1. Au (Fm-3m), N bound to a monovacancy, vacancies in equilibrium, under 1 bar each of NH3 and H2, if no compound forms: PBEsol on rescaled r2SCAN geometries (remark: not checked against measurements) common logarithm of the equilibrium N-to-host atom ratio in solid solution at 100 °C -63.9, common logarithm of the equilibrium N-to-host atom ratio in solid solution at 400 °C -34.3, common logarithm of the equilibrium N-to-host atom ratio in solid solution at 800 °C -20.4
2. Ni3Al (Pm-3m), interstitial N, under 1 bar of N2, if no compound forms: r2SCAN+rVV10 on rescaled r2SCAN geometries (remark: not checked against measurements; run without spin, though r2SCAN would give the crystal moments; beyond the dilute limit, so only a formal value) common logarithm of the equilibrium N-to-host atom ratio in solid solution at 100 °C -0.3